DFT results

AgAu$_{8}$ [I4/mmm] | HSE06 | calculated band gap: 0.00 eV